Calculated properties

PBEsol+DMFT run on Mn3Co3Ni2 (Immm) finished: largest lasting moment of a d shell in the paramagnet = 3.140 μB, largest instantaneous moment of a d shell = 3.398 μB
PBEsol+DMFT run on SrMnSn3 (Pm-3m, No. 221), lattice fixed to that of SrMnGa3 finished: largest lasting moment of a d shell in the paramagnet = 1.387 μB, largest instantaneous moment of a d shell = 2.213 μB, mass enhancement of the quasiparticles = 2.555
PBEsol+DMFT run on BaNbO3 (P63/mmc, No. 194) finished: largest lasting moment of a d shell in the paramagnet = 0.219 μB, largest instantaneous moment of a d shell = 1.458 μB, mass enhancement of the quasiparticles = 1.194
PBEsol+DMFT run on Mn2Li3Au3 (Pmmm, No. 47) (remark: not the ground state) finished: largest lasting moment of a d shell in the paramagnet = 3.733 μB, largest instantaneous moment of a d shell = 3.822 μB
PBEsol+DMFT run on W6PtNi (P4/mmm, No. 123) finished: largest lasting moment of a d shell in the paramagnet = 0.071 μB, largest instantaneous moment of a d shell = 1.064 μB, mass enhancement of the quasiparticles = 1.050
PBEsol+DMFT run on Ti2H3Br3 (Amm2, No. 38) finished: largest lasting moment of a d shell in the paramagnet = 0.451 μB, largest instantaneous moment of a d shell = 1.510 μB, mass enhancement of the quasiparticles = 1.584
PBEsol+DMFT run on NiAg2Mn2O6 (R3), at 4 GPa finished: largest lasting moment of a d shell in the paramagnet = 2.932 μB, largest instantaneous moment of a d shell = 3.115 μB
PBEsol+DMFT run on Mn3STe2 (Imm2, No. 44), lattice fixed to that of Zn3STe2 finished: largest lasting moment of a d shell in the paramagnet = 4.731 μB, largest instantaneous moment of a d shell = 4.759 μB
PBEsol+DMFT run on Hf2NbSe2Te4 (P3m1) finished: largest lasting moment of a d shell in the paramagnet = 0.273 μB, largest instantaneous moment of a d shell = 1.787 μB, mass enhancement of the quasiparticles = 1.130
PBEsol+DMFT run on ScFeC2 (Amm2, No. 38), (001) biaxial strain, ε = +0.8% finished: largest lasting moment of a d shell in the paramagnet = 0.516 μB, largest instantaneous moment of a d shell = 1.790 μB, mass enhancement of the quasiparticles = 1.523
PBEsol+DMFT run on Co5GaC2 (Immm, No. 71), (001) biaxial strain, ε = +1% finished: largest lasting moment of a d shell in the paramagnet = 0.457 μB, largest instantaneous moment of a d shell = 1.518 μB, mass enhancement of the quasiparticles = 1.547
PBEsol+DMFT run on Ba3MnSb2O6 (P-3m1) finished: largest lasting moment of a d shell in the paramagnet = 4.763 μB, largest instantaneous moment of a d shell = 4.789 μB
PBEsol+DMFT run on Sr2Rh3Pt (R-3m), at 2.5 GPa finished: largest lasting moment of a d shell in the paramagnet = 0.127 μB, largest instantaneous moment of a d shell = 1.158 μB, mass enhancement of the quasiparticles = 1.240
PBEsol+DMFT run on Fe5RhCu2 (I4/mmm, No. 139) finished: largest lasting moment of a d shell in the paramagnet = 2.118 μB, largest instantaneous moment of a d shell = 2.523 μB
PBEsol+DMFT run on Co4Al3Ge (Pmmm, No. 47), -2% strain applied along the [001] axis finished: largest lasting moment of a d shell in the paramagnet = 0.216 μB, largest instantaneous moment of a d shell = 1.341 μB, mass enhancement of the quasiparticles = 1.468
PBEsol+DMFT run on NbSeS (P-3m1, No. 164), P-3m1 chemical order, 25% hetero-pairs finished: largest lasting moment of a d shell in the paramagnet = 0.166 μB, largest instantaneous moment of a d shell = 1.692 μB, mass enhancement of the quasiparticles = 1.126